PtPd₂Ba₆ in Pnnm by r2SCAN => field gradient Vzz (Pt) 7.04 ×10²¹ V/m², field gradient's asymmetry (Pt) 0.54
OsLa₆NaI₁₂ in R-3 by r²SCAN+rVV10 => field gradient Vzz (La) 1.68 ×10²¹ V/m², field gradient's asymmetry (La) 0.53
SnGa₂Ir₂RhY₃ in Amm2 by r2SCAN => field gradient Vzz (Ir) 32.5 ×10²¹ V/m², field gradient's asymmetry (Ir) 0.19, quadrupole coupling size (Ir) 641 MHz, highest NQR line (Ir) 322 MHz
In₂Cd₂HgBr₆ in P2/m by r²SCAN+rVV10 => field gradient Vzz (Hg) -43.3 ×10²¹ V/m², field gradient's asymmetry (Hg) 0.09, quadrupole coupling size (Hg) 405 MHz, highest NQR line (Hg) 203 MHz
IrLa₂Si in Amm2 by r2SCAN => field gradient Vzz (Ir) -30.0 ×10²¹ V/m², field gradient's asymmetry (Ir) 0.22, quadrupole coupling size (Ir) 592 MHz, highest NQR line (Ir) 298 MHz, field gradient's asymmetry (Si) 0.09
Ga₂PdIr in P4/mmm by r2SCAN => field gradient Vzz (Ir) 11.2 ×10²¹ V/m², field gradient's asymmetry (Ir) 0.00, quadrupole coupling size (Ir) 222 MHz, highest NQR line (Ir) 111 MHz
Zn₆AuCu₃ in P2₁/m by r2SCAN => field gradient Vzz (Au) -2.98 ×10²¹ V/m², field gradient's asymmetry (Au) 0.84, quadrupole coupling size (Au) 39.4 MHz, highest NQR line (Au) 21.9 MHz
GaIr₂Sc in P4/mmm by r2SCAN => field gradient Vzz (Ir) -14.6 ×10²¹ V/m², field gradient's asymmetry (Ir) 0.00
IrYPO in P4/nmm by r2SCAN => field gradient Vzz (Ir) 3.90 ×10²¹ V/m², field gradient's asymmetry (Ir) 0.00, quadrupole coupling size (Ir) 76.9 MHz, highest NQR line (Ir) 38.4 MHz
IrCoBaGe₂ in I-4m2 by r2SCAN => field gradient Vzz (Ir) 10.3 ×10²¹ V/m², field gradient's asymmetry (Ir) 0.09, quadrupole coupling size (Ir) 204 MHz, highest NQR line (Ir) 102 MHz
IrRhY₂Si₄ in Amm2 by r2SCAN => field gradient Vzz (Ir) 3.89 ×10²¹ V/m², field gradient's asymmetry (Ir) 0.18, quadrupole coupling size (Ir) 76.8 MHz, highest NQR line (Ir) 38.6 MHz
Zn₅PtCa₆ in Cmmm by r2SCAN => field gradient Vzz (Pt) -1.92 ×10²¹ V/m², field gradient's asymmetry (Pt) 0.93
Hg₂MgRb₂Se₄ in C2/m by r²SCAN+rVV10 => field gradient Vzz (Hg) 19.2 ×10²¹ V/m², field gradient's asymmetry (Hg) 0.84, quadrupole coupling size (Hg) 180 MHz, highest NQR line (Hg) 99.7 MHz
Au₂LaSr in P4/mmm by r2SCAN => field gradient Vzz (La) 0.46 ×10²¹ V/m²
Y4AuC2 in Cmcm by r2SCAN => field gradient Vzz (Au) -14.2 ×10²¹ V/m², field gradient's asymmetry (Au) 0.84, quadrupole coupling size (Au) 188 MHz, highest NQR line (Au) 105 MHz
Pt₂ZrScLa₂ in Ibam by r2SCAN => field gradient Vzz (Pt) 14.2 ×10²¹ V/m², field gradient's asymmetry (Pt) 0.10
PtIr₂Ca₂ in Immm by r2SCAN => field gradient Vzz (Ir) -19.3 ×10²¹ V/m², field gradient's asymmetry (Ir) 0.12
Ir₃Rh in Pm-3m by r2SCAN => field gradient Vzz (Ir) -2.05 ×10²¹ V/m², field gradient's asymmetry (Ir) 0.00, quadrupole coupling size (Ir) 40.5 MHz, highest NQR line (Ir) 20.3 MHz
Y2IrGe2 in C2/m by r2SCAN => field gradient Vzz (Ir) 22.8 ×10²¹ V/m², field gradient's asymmetry (Ir) 0.35, quadrupole coupling size (Ir) 450 MHz, highest NQR line (Ir) 230 MHz
ZnY₆Te₂ in Pnma by r²SCAN+rVV10 => field gradient Vzz (Zn) 2.56 ×10²¹ V/m², field gradient's asymmetry (Zn) 0.80, quadrupole coupling size (Zn) 7.54 MHz, highest NQR line (Zn) 2.06 MHz
RuLa₂Sr in P-3m1 by r2SCAN => field gradient Vzz (Sr) 1.92 ×10²¹ V/m², field gradient's asymmetry (Sr) 0.00, quadrupole coupling size (Sr) 14.1 MHz, highest NQR line (Sr) 2.36 MHz, field gradient Vzz (La) 5.17 ×10²¹ V/m², field gradient's asymmetry (La) 0.00
Sc2PtAl in P4/mmm by r2SCAN => field gradient Vzz (Pt) -12.4 ×10²¹ V/m², field gradient's asymmetry (Pt) 0.00
Zn₄IrRh₅ in P4/mmm by r2SCAN => field gradient Vzz (Ir) -13.7 ×10²¹ V/m², field gradient's asymmetry (Ir) 0.00, quadrupole coupling size (Ir) 270 MHz, highest NQR line (Ir) 135 MHz
CdHgS₂ in I-42d by r²SCAN+rVV10 => field gradient Vzz (Hg) 0.23 ×10²¹ V/m², field gradient's asymmetry (Hg) 0.00, quadrupole coupling size (Hg) 2.12 MHz, highest NQR line (Hg) 1.06 MHz